Simulation summary

PtNiTe2 (R3m) by DFT-LDA → electronic density of states near the Fermi level (within about 0.2 eV) 0.538 states/eV per atom, avg. Fermi velocity v_F 6.553 10⁵ m/s, modulus of rigidity (Hill average) 25.32 GPa, Hill Young's modulus E_H 68.26 GPa, elastic stiffness c11 142.7 GPa, elastic stiffness c12 80.50 GPa